First-principles data

[harmonic transition-state theory on rev-vdW-DF2] the reaction HCOOH* → HCOO* + H* on Mo(110) (remark: this method missed its lab check on barriers): log10 of the forward rate constant in s⁻¹ (200 °C) = 8.5, log10 of the forward rate constant in s⁻¹ (300 °C) = 9.3, log10 of the forward rate constant in s⁻¹ (400 °C) = 9.9, log10 of the backward rate constant in s⁻¹ (300 °C, per site at unit coverages) = -1.6, log10 of the reaction probability per collision from the gas (300 °C) = 0.0